When the reaction H2O2 + GeF2(GeH3)2 → H2O + GeF2(GeH3)(OGeH3) in aqueous solution (1 M undissociated species in pure water, implicit solvent only) is calculated with PBE0-D3(BJ)/SMD//B3LYP-D4 (remark: checked against only a few measurements), the reaction free energy at 25 °C is -359.0 kJ/mol.
We ran ωB97M-V//ωB97X-D3(BJ) on the fragmentation pathway [CFCl]⁺ → CF + [Cl]⁺ (gas phase) (remark: not checked against measurements) and found that its dissociation energy at 0 K is 6.33 eV.